Relaxed structures from a DFT study of N on P's site at the P core of the 30° Shockley partial in InP (F-43m)

They can include metastable forms and reference structures, such as a clean host or a free molecule. Learned potentials proposed many of the starting structures, and made any amorphous part.

The defect in the dipole's cell (In288NP287, charge +2), relaxed in r2SCAN:
576
Lattice="22.3452 -20.4671 0.9988 21.172 20.4671 -0.9253 0 0 16.707" pbc="T T T"
P 13 9.771 -0.402
P 27.509 9.789 -0.251
In 15.428 10.616 -0.275
In 29.899 10.663 -0.333
P 15.465 13.184 -0.253
P 17.89 6.388 -0.224
P 25.139 6.378 -0.187
In 20.309 7.234 -0.188
In 27.538 7.237 -0.249
P 20.292 9.793 -0.206
In 22.706 10.654 -0.2
P 22.728 13.217 -0.163
In 17.892 14.032 -0.174
In 25.136 14.105 -0.195
P 22.805 2.966 -0.1
In 25.204 3.825 -0.126
P 17.969 16.595 -0.082
P 25.197 16.677 -0.111
In 20.399 17.459 -0.06
In 15.816 0.436 0.036
In 22.942 0.414 0.039
P 13.466 -0.484 0.139
In 20.701 -2.986 0.175
In 28 -2.997 0.246
In 13.533 -3.038 0.29
P 30.526 -7.241 0.397
P 32.969 -3.758 0.376
In 11.171 -6.557 0.485
In 32.945 -6.354 0.489
P 11.208 -4.045 0.492
P 8.727 -7.26 0.628
In 35.42 -3.022 0.809
In 6.358 -2.675 0.762
N 6.434 -0.431 0.87
In 4.38 0.347 0.977
P 42.969 -0.449 1.099
P 35.727 -0.455 1.184
In 40.58 0.429 1.167
P 4.475 2.926 1.242
In 6.872 3.869 1.325
P 6.925 6.41 1.425
In 35.996 3.935 1.472
P 35.979 6.466 1.543
P 9.908 -0.644 1.606
In 33.559 0.678 1.583
In 9.366 7.196 1.62
P 11.873 2.915 1.717
P 33.571 3.16 1.697
In 31.14 7.299 1.718
P 31.127 9.842 1.739
In 11.795 10.653 1.668
In 14.287 3.817 1.847
P 14.234 6.373 1.765
P 28.756 6.406 1.838
P 16.65 9.781 1.824
In 26.305 10.647 1.841
In 28.791 3.857 1.881
P 21.519 6.378 1.908
In 16.659 7.221 1.853
In 23.926 7.233 1.898
P 23.902 9.789 1.885
In 19.072 10.627 1.88
P 19.097 13.187 1.914
P 26.301 13.204 1.876
In 21.513 14.042 1.932
P 19.175 2.973 1.957
P 26.417 2.969 1.97
In 21.585 3.823 1.975
P 21.576 16.6 2.024
In 23.987 17.47 1.999
P 24.187 -0.443 2.127
P 31.393 -0.433 2.095
In 12.187 0.409 2.146
In 19.331 0.424 2.134
In 26.582 0.419 2.103
In 21.962 -16.623 2.243
P 16.928 -0.43 2.178
P 19.545 -17.481 2.286
P 22.014 -14.065 2.332
In 24.435 -13.223 2.341
In 21.999 -6.394 2.341
P 21.932 -3.838 2.267
In 17.095 -2.982 2.297
In 24.344 -2.997 2.279
In 17.222 -13.176 2.386
P 24.451 -10.661 2.373
P 17.206 -10.629 2.422
In 19.618 -9.788 2.373
In 26.87 -9.814 2.419
P 19.586 -7.235 2.358
P 26.863 -7.248 2.39
In 14.75 -6.401 2.445
P 14.701 -3.847 2.404
P 29.252 -3.832 2.37
In 31.681 -2.995 2.426
In 29.285 -6.405 2.467
In 9.952 -3.099 2.483
P 31.728 -10.694 2.565
In 12.372 -9.808 2.564
P 12.353 -7.263 2.608
P 34.162 -7.232 2.606
In 7.65 0.318 2.602
In 7.507 -6.363 2.695
P 7.52 -3.792 2.745
In 36.597 -6.42 2.824
P 36.652 -3.846 2.909
In 39.102 -3.014 3.004
P 3.068 -0.444 3.042
In 0.662 0.426 3.117
P 39.311 -0.45 3.221
In 36.954 0.48 3.301
P 8.092 2.833 3.348
P 37.112 3.021 3.555
In 10.541 3.68 3.736
P 10.569 6.276 3.729
In 34.781 7.278 3.657
In 32.323 3.953 3.805
P 32.359 6.48 3.797
In 12.986 7.188 3.837
P 13 9.769 3.776
In 29.91 10.695 3.824
In 27.539 7.255 3.926
P 27.518 9.807 3.92
In 15.425 10.623 3.902
P 15.455 13.194 3.924
P 15.516 2.964 3.97
P 29.989 3.006 3.986
In 17.942 3.812 4.03
In 25.201 3.832 4.048
P 17.88 6.369 3.953
P 25.143 6.385 3.985
In 20.299 7.218 3.991
P 20.281 9.776 3.971
In 22.694 10.629 3.979
P 22.709 13.187 4.013
In 17.884 14.035 4.001
In 25.116 14.049 3.984
P 22.807 2.968 4.07
P 17.947 16.599 4.093
P 25.18 16.604 4.064
In 20.375 17.463 4.114
P 27.784 -0.453 4.219
P 20.574 -0.441 4.208
In 15.642 0.419 4.232
In 22.966 0.417 4.197
In 30.14 0.47 4.159
P 23.153 -17.486 4.324
In 25.586 -16.658 4.32
In 20.716 -2.992 4.348
In 18.363 -16.606 4.385
P 25.639 -14.091 4.424
In 20.812 -13.203 4.424
P 23.212 -7.245 4.438
In 18.376 -6.395 4.448
P 18.314 -3.841 4.379
P 25.574 -3.846 4.387
In 27.992 -3.008 4.434
P 13.199 -0.44 4.359
P 18.395 -14.051 4.468
In 28.052 -13.216 4.508
P 28.086 -10.654 4.522
P 20.817 -10.646 4.46
In 16.001 -9.796 4.522
In 23.235 -9.804 4.456
P 15.972 -7.247 4.516
In 25.631 -6.407 4.468
In 13.47 -2.987 4.472
P 13.597 -10.653 4.618
In 30.515 -9.819 4.634
P 30.525 -7.24 4.578
P 32.972 -3.768 4.576
In 11.107 -6.354 4.668
In 32.947 -6.365 4.673
P 11.052 -3.767 4.687
P 8.711 -7.215 4.775
In 6.418 -2.996 4.919
P 6.712 -0.443 4.936
In 35.422 -3.009 4.999
In 4.279 0.41 5.14
P 42.908 -0.442 5.244
In 40.514 0.431 5.328
P 35.698 -0.439 5.367
P 4.44 2.963 5.418
In 6.881 3.785 5.434
P 6.93 6.353 5.579
In 35.986 3.932 5.679
P 35.974 6.464 5.742
In 9.357 7.186 5.784
In 11.793 10.651 5.845
In 33.538 0.682 5.89
P 11.827 2.877 5.915
P 33.558 3.167 5.895
P 14.223 6.351 5.947
In 31.13 7.31 5.893
P 31.119 9.851 5.9
In 14.26 3.786 6.031
P 28.748 6.41 6.011
In 16.649 7.209 6.028
P 16.644 9.772 5.996
In 26.302 10.623 6.022
P 19.183 2.97 6.131
P 26.401 2.968 6.144
In 28.773 3.863 6.077
P 21.52 6.372 6.083
In 23.928 7.221 6.077
P 23.897 9.774 6.063
In 19.065 10.62 6.055
P 19.089 13.181 6.085
P 26.295 13.174 6.061
In 21.504 14.037 6.104
In 21.592 3.818 6.152
P 21.566 16.597 6.187
In 23.977 17.467 6.158
P 24.153 -0.45 6.306
P 16.958 -0.439 6.278
P 31.364 -0.445 6.281
In 19.354 0.42 6.271
In 26.537 0.417 6.283
In 21.946 -16.622 6.416
P 19.526 -17.483 6.463
P 22.005 -14.065 6.505
In 24.426 -13.22 6.507
P 24.447 -10.659 6.545
P 19.58 -7.237 6.542
In 21.994 -6.399 6.523
P 14.704 -3.857 6.531
P 21.924 -3.843 6.451
In 17.096 -2.99 6.454
In 24.335 -3.002 6.46
In 17.217 -13.177 6.572
P 17.201 -10.629 6.609
In 19.615 -9.791 6.555
In 26.866 -9.811 6.603
P 26.859 -7.248 6.57
In 14.753 -6.41 6.602
P 29.245 -3.836 6.554
In 31.675 -3.004 6.626
In 12.094 0.397 6.562
P 31.726 -10.702 6.739
In 12.369 -9.817 6.699
P 12.352 -7.273 6.695
In 29.282 -6.408 6.65
P 34.161 -7.235 6.789
In 7.52 -6.443 6.907
In 9.922 -3.103 6.916
In 36.591 -6.406 7.006
P 7.521 -3.898 7.003
P 36.639 -3.832 7.103
In 39.09 -3.007 7.185
P 2.991 -0.439 7.188
In 7.681 0.445 7.196
In 0.6 0.431 7.262
P 39.29 -0.446 7.405
In 36.915 0.461 7.541
P 8.086 2.96 7.566
P 9.924 -0.632 7.739
P 37.102 3.009 7.749
In 34.761 7.304 7.849
In 10.556 3.734 7.936
P 10.571 6.313 7.906
In 32.317 3.967 8.015
P 32.341 6.501 7.972
In 12.991 7.205 8.013
P 13.003 9.78 7.953
In 29.903 10.647 8.014
P 15.547 2.97 8.142
P 17.889 6.383 8.128
In 27.536 7.23 8.115
P 20.28 9.778 8.146
P 27.509 9.78 8.103
In 15.429 10.626 8.075
P 15.461 13.194 8.094
P 29.979 3.007 8.156
In 17.96 3.831 8.201
In 25.202 3.818 8.238
P 25.138 6.371 8.167
In 20.307 7.222 8.167
In 22.692 10.625 8.154
P 22.696 13.181 8.189
In 17.887 14.035 8.175
In 25.102 14.031 8.157
P 25.128 16.585 8.237
In 30.096 0.464 8.328
P 22.803 2.962 8.254
P 17.958 16.597 8.261
In 20.384 17.465 8.288
P 27.739 -0.454 8.378
P 20.534 -0.437 8.397
In 15.853 0.438 8.389
In 22.938 0.409 8.386
P 23.138 -17.483 8.495
In 25.561 -16.62 8.496
In 20.699 -2.989 8.527
P 13.515 -0.483 8.49
In 18.344 -16.612 8.567
P 18.395 -14.057 8.647
P 25.631 -14.066 8.597
In 20.809 -13.208 8.603
P 20.818 -10.652 8.637
In 23.234 -9.81 8.634
P 23.211 -7.252 8.614
In 18.361 -6.389 8.628
In 25.627 -6.411 8.648
P 25.566 -3.852 8.564
P 18.291 -3.834 8.559
In 13.544 -3.037 8.646
In 27.979 -3.002 8.615
In 28.063 -13.244 8.666
P 28.091 -10.675 8.693
In 15.985 -9.786 8.704
P 15.951 -7.233 8.699
P 13.57 -10.615 8.8
In 30.515 -9.824 8.809
P 30.526 -7.245 8.756
In 11.171 -6.566 8.838
P 11.221 -4.052 8.847
P 32.98 -3.766 8.76
In 32.946 -6.356 8.854
P 8.731 -7.28 8.975
In 6.341 -3.002 9.098
In 35.423 -2.935 9.194
P 6.399 -0.439 9.221
In 4.062 0.464 9.336
P 42.937 -0.442 9.433
In 40.546 0.425 9.492
P 35.607 -0.386 9.578
P 4.405 2.996 9.594
In 6.859 3.817 9.654
P 6.922 6.374 9.775
In 35.929 3.902 9.866
P 35.972 6.445 9.909
P 9.962 -0.638 9.985
In 9.358 7.192 9.971
In 11.793 10.655 10.024
P 11.885 2.916 10.068
P 33.522 3.135 10.053
P 14.24 6.376 10.119
In 31.129 7.318 10.081
P 31.119 9.859 10.101
In 14.295 3.819 10.198
P 28.755 6.396 10.198
In 16.663 7.223 10.205
P 16.65 9.783 10.173
P 23.9 9.777 10.24
In 19.07 10.626 10.233
In 26.305 10.629 10.2
P 26.303 13.181 10.23
P 19.177 2.972 10.313
P 26.419 2.967 10.331
In 21.588 3.818 10.334
In 28.806 3.841 10.279
P 21.52 6.373 10.263
In 23.929 7.222 10.257
P 19.089 13.186 10.265
In 21.503 14.039 10.285
In 23.973 17.459 10.346
P 31.266 -0.459 10.387
P 21.561 16.597 10.37
P 16.943 -0.428 10.541
P 24.162 -0.449 10.484
In 12.235 0.405 10.492
In 19.346 0.423 10.495
In 26.551 0.414 10.468
P 19.526 -17.486 10.636
In 21.938 -16.621 10.593
P 21.923 -3.845 10.622
In 24.332 -3.001 10.635
P 22.007 -14.066 10.684
In 17.209 -13.186 10.747
In 24.425 -13.217 10.693
P 24.445 -10.659 10.726
In 19.613 -9.795 10.728
P 26.854 -7.265 10.746
P 19.58 -7.241 10.712
In 21.993 -6.402 10.696
P 29.227 -3.853 10.728
In 17.099 -2.981 10.654
In 33.508 0.667 10.684
P 17.202 -10.636 10.777
In 26.869 -9.828 10.776
In 14.748 -6.4 10.802
In 29.273 -6.416 10.824
P 14.704 -3.845 10.762
In 9.957 -3.101 10.829
In 31.64 -2.971 10.773
P 31.726 -10.697 10.919
In 12.369 -9.807 10.924
P 12.351 -7.262 10.965
P 34.165 -7.232 10.966
In 7.528 -6.428 11.076
P 7.552 -3.878 11.137
In 36.598 -6.409 11.174
In 7.812 0.42 11.191
P 36.664 -3.843 11.257
In 39.114 -3.012 11.36
P 2.965 -0.449 11.433
In 0.583 0.432 11.492
P 39.38 -0.461 11.578
In 36.993 0.382 11.658
P 8.127 2.92 11.736
P 37.104 2.961 11.908
In 34.775 7.284 12.014
In 10.584 3.717 12.094
P 10.58 6.301 12.082
P 13.005 9.778 12.131
In 32.375 4 12.175
P 32.345 6.524 12.158
In 12.996 7.202 12.189
In 29.91 10.695 12.204
P 15.515 2.967 12.327
P 30.039 2.971 12.341
P 17.881 6.371 12.307
P 25.148 6.382 12.345
In 20.3 7.22 12.345
In 27.547 7.25 12.288
P 20.281 9.778 12.324
P 27.519 9.804 12.284
In 15.431 10.626 12.253
In 22.694 10.631 12.33
P 15.461 13.192 12.271
In 25.117 14.049 12.329
P 22.812 2.968 12.431
In 17.942 3.814 12.385
In 25.21 3.827 12.412
P 22.709 13.19 12.363
In 17.888 14.034 12.358
P 17.958 16.595 12.45
P 25.182 16.605 12.406
In 30.125 0.396 12.517
In 20.383 17.463 12.474
P 27.742 -0.457 12.581
P 20.578 -0.439 12.576
In 15.65 0.423 12.592
In 22.971 0.417 12.568
P 23.131 -17.48 12.675
In 18.329 -16.624 12.738
In 25.552 -16.616 12.687
P 25.561 -3.855 12.74
P 18.315 -3.84 12.736
In 20.717 -2.992 12.706
P 13.208 -0.435 12.721
P 18.395 -14.065 12.821
P 25.63 -14.063 12.786
In 20.807 -13.211 12.781
P 20.815 -10.653 12.815
In 23.232 -9.812 12.815
P 23.208 -7.253 12.793
In 18.378 -6.394 12.803
In 25.625 -6.414 12.82
In 13.47 -2.984 12.828
In 27.974 -3.005 12.787
In 28.062 -13.238 12.864
P 28.093 -10.67 12.877
In 16.004 -9.792 12.877
P 15.974 -7.244 12.872
P 30.532 -7.238 12.929
P 32.99 -3.74 12.91
P 13.601 -10.646 12.975
In 30.517 -9.816 12.989
In 11.105 -6.35 13.026
In 32.948 -6.333 13.022
P 11.052 -3.764 13.039
P 8.713 -7.215 13.179
In 6.42 -2.996 13.267
In 35.459 -2.985 13.354
P 6.707 -0.445 13.418
In 4.274 0.414 13.468
In 33.605 0.66 13.494
P 42.939 -0.447 13.657
In 40.55 0.425 13.702
P 35.849 -0.475 13.789
P 4.436 2.965 13.753
In 6.883 3.762 13.842
P 6.935 6.337 13.949
In 35.965 3.913 14.009
P 35.985 6.454 14.085
In 9.358 7.184 14.144
P 33.579 3.109 14.227
In 11.791 10.654 14.198
P 11.819 2.886 14.279
P 14.223 6.353 14.3
In 31.131 7.318 14.259
P 31.123 9.857 14.275
In 14.257 3.788 14.389
In 28.811 3.841 14.402
P 21.522 6.378 14.438
P 28.757 6.397 14.369
In 16.651 7.211 14.382
In 23.93 7.23 14.43
P 16.647 9.774 14.35
P 23.901 9.786 14.417
In 19.07 10.624 14.41
In 26.304 10.643 14.378
P 19.098 13.186 14.443
P 26.295 13.198 14.417
P 19.182 2.974 14.486
P 26.424 2.97 14.505
In 21.591 3.823 14.507
In 21.515 14.044 14.46
P 21.585 16.603 14.543
In 23.998 17.475 14.51
P 16.951 -0.437 14.644
P 31.498 -0.377 14.598
In 19.349 0.423 14.634
P 24.167 -0.446 14.679
In 26.557 0.418 14.658
P 19.531 -17.484 14.811
In 21.945 -16.622 14.777
P 21.927 -3.841 14.808
In 17.096 -2.988 14.811
In 24.338 -2.999 14.815
P 22.009 -14.066 14.864
In 17.219 -13.179 14.92
In 24.428 -13.221 14.882
P 24.45 -10.659 14.906
In 19.618 -9.79 14.909
P 19.583 -7.236 14.896
P 26.866 -7.246 14.919
In 21.996 -6.397 14.877
P 14.703 -3.854 14.888
P 29.26 -3.826 14.893
In 31.675 -2.919 14.929
In 12.06 0.403 14.904
P 17.207 -10.63 14.961
In 26.87 -9.809 14.951
In 14.755 -6.407 14.957
In 29.288 -6.395 14.994
P 31.726 -10.704 15.094
In 12.372 -9.81 15.053
P 12.355 -7.266 15.052
P 34.162 -7.232 15.135
In 7.504 -6.379 15.293
In 9.91 -3.101 15.259
In 36.6 -6.429 15.358
P 36.666 -3.864 15.446
P 7.488 -3.815 15.407
In 39.109 -3.012 15.545
P 3.097 -0.44 15.58
In 0.681 0.426 15.662
P 39.369 -0.459 15.791
In 7.52 0.33 15.79
In 37.011 0.462 15.849
P 8.04 2.879 15.98
P 9.866 -0.634 16.081
P 37.128 3.008 16.081
In 34.771 7.307 16.177
In 10.517 3.698 16.302
In 32.357 3.948 16.29
P 10.558 6.288 16.263
P 32.359 6.484 16.326
In 12.98 7.191 16.365
P 15.541 2.971 16.498
P 30.014 3.008 16.512
In 30.19 0.463 16.626
In 17.955 3.834 16.555
P 27.817 -0.443 16.744
P 20.537 -0.433 16.755
P 23.158 -17.484 16.851
In 25.595 -16.661 16.87
In 18.365 -16.609 16.917
P 18.294 -3.831 16.914
P 25.583 -3.842 16.916
P 18.404 -14.054 16.997
P 25.642 -14.094 16.962
In 20.816 -13.203 16.959
In 28.062 -13.235 17.018
P 28.09 -10.667 17.045
P 20.824 -10.647 16.992
In 23.24 -9.804 16.991
P 23.22 -7.245 16.969
In 18.365 -6.387 16.981
In 25.637 -6.402 16.996
P 13.576 -10.613 17.149
In 15.99 -9.784 17.052
P 15.956 -7.231 17.051
In 30.516 -9.821 17.162
